Simulation summary

According to LAK on r²SCAN geometries, an In atom (bonded to 5 O; 2.55 Å from the defect) at interstitial H (charge -1; as a hydroxyl; nearest metals Zn at 2.4 Å, In at 2.6 Å, Ga at 2.6 Å, Ga at 2.6 Å and Zn at 2.7 Å) in amorphous phase of In-Ga-Zn-O with 1:3:6 cation stoichiometry (remark: such values missed their lab check, which had only other elements; a learned potential made the glass; metals trap two of the electrons, and in HSE06 such forms are almost never as stable as charge +1) has a C_Q(¹¹⁵In) of 147 MHz. At the DFT (r2SCAN) level, an In atom (bonded to 6 O; 3.94 Å from the defect) at an O vacancy with one H 4.0 Å away (charge -1; as H on metal; the missing O was bonded to 2 In and 2 Zn; the metals nearest to the vacant site are Ga at 1.6 Å, In at 1.6 Å, Zn at 2.1 Å, Ga at 3.2 Å and Zn at 3.4 Å) in amorphous phase of In-Ga-Zn-O with 3:1:1 cation stoichiometry (remark: such values missed their lab check, which had only other elements; a learned potential made the glass; it may ionize in a larger cell; metals trap two of the electrons, and in HSE06 such forms are almost never as stable as charge +1) shows a C_Q(¹¹⁵In) of -125 MHz and an electric-field-gradient (EFG) asymmetry η of 0.77. According to DFT (r2SCAN), an In atom (bonded to 5 O at 2.01 to 2.50 Å) in amorphous In-Ga-Zn oxide (In:Ga:Zn = 5:1:3) (defect-free, quenched sample 5) (remark: such values missed their lab check, which had only other elements; a learned potential made the glass) has a C_Q(¹¹⁵In) of 324 MHz and an electric-field-gradient (EFG) asymmetry η of 0.41. At the HSE06 on r²SCAN geometries level, an In atom (bonded to 5 O; 3.27 Å from the defect) at interstitial H (charge -1; as H on metal; nearest metals Ga at 1.5 Å, Ga at 1.7 Å, Ga at 2.9 Å, In at 3.0 Å and In at 3.3 Å) in amorphous indium-gallium oxide (1:1 In:Ga) (remark: such values missed their lab check, which had only other elements; a learned potential made the glass; usually not the lowest form at this charge; the sign means little, as η is near 1) shows a C_Q(¹¹⁵In) of -208 MHz. According to LAK on r²SCAN geometries, an In atom (neighbours O at 2.10, 2.14, 2.14 and 2.21 Å; H at 1.80 Å; nearest metal In at 3.32 Å; 1.8 Å from the defect) at an O vacancy with one H 3.1 Å away (charge -1; as H on metal; the missing O was bonded to 4 In; the metals nearest to the vacant site are In at 1.7 Å, In at 1.9 Å, In at 2.2 Å, In at 3.1 Å and In at 3.7 Å) in amorphous phase of In-Ga-Zn-O with 10:1:1 cation stoichiometry (remark: such values missed their lab check, which had only other elements; a learned potential made the glass; it may ionize in a larger cell; metals trap two of the electrons, and in HSE06 such forms are almost never as stable as charge +1) has a C_Q(¹¹⁵In) of -156 MHz and an electric-field-gradient (EFG) asymmetry η of 0.75. At the LAK on r²SCAN geometries level, an In atom (bonded to 6 O; 3.97 Å from the defect) at interstitial H (charge -1; as H on metal; nearest metals In at 1.8 Å, In at 1.9 Å, In at 2.9 Å, In at 3.0 Å and Ga at 3.7 Å) in amorphous indium-gallium oxide (2:1 In:Ga) (remark: such values missed their lab check, which had only other elements; a learned potential made the glass; usually not the lowest form at this charge) shows a C_Q(¹¹⁵In) of 245 MHz. At the DFT (r2SCAN) level, an In atom (with a share of the trapped electrons; neighbours O at 2.09, 2.22, 2.28 and 2.32 Å; nearest metal In at 2.69 Å; 5.01 Å from the defect) at interstitial H (charge -1; as a hydroxyl; nearest metals Ga at 2.4 Å, Ga at 2.6 Å, In at 2.7 Å, Ga at 2.9 Å and In at 2.9 Å) in amorphous indium-gallium oxide (1:2 In:Ga) (remark: such values missed their lab check, which had only other elements; a learned potential made the glass; metals trap two of the electrons, and in HSE06 such forms are almost never as stable as charge +1; includes a lasting rearrangement of the glass) shows a C_Q(¹¹⁵In) of -363 MHz and an electric-field-gradient (EFG) asymmetry η of 0.44. At the DFT (r2SCAN) level, an In atom (bonded to 5 O; 3.29 Å from the defect) at interstitial H (charge -1; as a hydroxyl; nearest metals In at 2.6 Å, In at 2.6 Å, In at 2.7 Å, Zn at 2.9 Å and In at 2.9 Å) in amorphous In-Zn oxide (In:Zn = 5:1) (remark: such values missed their lab check, which had only other elements; a learned potential made the glass; it may ionize in a larger cell; metals trap two of the electrons, and in HSE06 such forms are almost never as stable as charge +1; includes a lasting rearrangement of the glass) shows a C_Q(¹¹⁵In) of -179 MHz and an electric-field-gradient (EFG) asymmetry η of 0.83. According to LAK on r²SCAN geometries, an In atom (bonded to 5 O; 3.42 Å from the defect) at interstitial H (charge +1; as a hydroxyl; nearest metals Zn at 2.5 Å, Zn at 2.6 Å, Ga at 3.3 Å, Zn at 3.4 Å and In at 3.4 Å) in amorphous InGaZnO4 of low density (5.24 g/cm³) (remark: such values missed their lab check, which had only other elements; a learned potential made the glass; includes a lasting rearrangement of the glass) has a C_Q(¹¹⁵In) of 209 MHz. According to LAK on r²SCAN geometries, an In atom (with a share of the trapped electrons; neighbours O at 2.08, 2.15, 2.24, 2.41 and 2.48 Å; nearest metal Ga at 2.58 Å; 1.77 Å from the defect) at an O vacancy with one H 4.2 Å away (charge -1; as H on metal; the missing O was bonded to 1 In and 3 Zn; the metals nearest to the vacant site are Ga at 1.5 Å, In at 1.8 Å, Zn at 2.5 Å, Zn at 2.6 Å and Zn at 3.3 Å) in amorphous phase of In-Ga-Zn-O with 1:1:4 cation stoichiometry (remark: such values missed their lab check, which had only other elements; a learned potential made the glass; metals trap two of the electrons, and in HSE06 such forms are almost never as stable as charge +1) has a C_Q(¹¹⁵In) of 340 MHz and an electric-field-gradient (EFG) asymmetry η of 0.89. According to DFT (r2SCAN), an In atom (bonded to 6 O; 3.46 Å from the defect) at an O vacancy holding one H (charge +1; as H on metal; the missing O was bonded to 3 In and 1 Zn; nearest metals Zn at 2.0 Å, In at 2.1 Å, In at 2.2 Å, In at 2.8 Å and In at 3.5 Å) in amorphous In-Zn oxide (In:Zn = 2:1) (remark: such values missed their lab check, which had only other elements; a learned potential made the glass) has a C_Q(¹¹⁵In) of 90 MHz and an electric-field-gradient (EFG) asymmetry η of 0.81. At the DFT (r2SCAN) level, an In atom (bonded to 6 O; 2.95 Å from the defect) at interstitial H (charge -1; as a hydroxyl; nearest metals Zn at 2.4 Å, Zn at 2.5 Å, In at 2.7 Å, In at 2.9 Å and In at 3.0 Å) in amorphous In-Ga-Zn oxide (In:Ga:Zn = 2:1:2) (remark: such values missed their lab check, which had only other elements; a learned potential made the glass; it may ionize in a larger cell; metals trap two of the electrons, and in HSE06 such forms are almost never as stable as charge +1; includes a lasting rearrangement of the glass) shows a C_Q(¹¹⁵In) of 225 MHz and an electric-field-gradient (EFG) asymmetry η of 0.75. According to DFT (r2SCAN), an In atom (bonded to 5 O; 3.62 Å from the defect) at interstitial H (charge -1; as a hydroxyl; nearest metals Zn at 2.3 Å, Zn at 2.5 Å, In at 2.8 Å, Zn at 3.3 Å and In at 3.3 Å) in amorphous indium-zinc oxide (1:1 In:Zn) (remark: such values missed their lab check, which had only other elements; a learned potential made the glass; it may ionize in a larger cell; metals trap two of the electrons, and in HSE06 such forms are almost never as stable as charge +1) has a C_Q(¹¹⁵In) of -367 MHz and an electric-field-gradient (EFG) asymmetry η of 0.57. According to DFT (r2SCAN), an In atom (bonded to 5 O; 2.66 Å from the defect) at interstitial H (charge +1; as a hydroxyl; nearest metals In at 2.6 Å, In at 2.6 Å, In at 2.6 Å, In at 2.7 Å and In at 2.8 Å) in In2O3 with an amorphous structure (remark: such values missed their lab check, which had only other elements; a learned potential made the glass; the sign means little, as η is near 1) has a C_Q(¹¹⁵In) of 221 MHz and an electric-field-gradient (EFG) asymmetry η of 0.93. According to LAK on r²SCAN geometries, an In atom (bonded to 5 O; 3.13 Å from the defect) at an O vacancy (charge 0; the missing O was bonded to 2 In and 2 Zn; nearest metals Zn at 1.4 Å, In at 1.8 Å, Zn at 2.3 Å, In at 3.1 Å and Zn at 3.2 Å) in amorphous phase of In-Ga-Zn-O with 1:3:2 cation stoichiometry (remark: such values missed their lab check, which had only other elements; a learned potential made the glass; the sign means little, as η is near 1) has a C_Q(¹¹⁵In) of 232 MHz. At the HSE06 on r²SCAN geometries level, an In atom (bonded to 5 O; 3.88 Å from the defect) at an O vacancy (charge 0; the missing O was bonded to 2 Ga and 1 Zn; nearest metals Zn at 1.6 Å, Ga at 1.7 Å, Ga at 2.3 Å, Ga at 2.8 Å and Zn at 3.7 Å) in amorphous phase of In-Ga-Zn-O with 1:2:1 cation stoichiometry (remark: such values missed their lab check, which had only other elements; a learned potential made the glass) shows a C_Q(¹¹⁵In) of 161 MHz.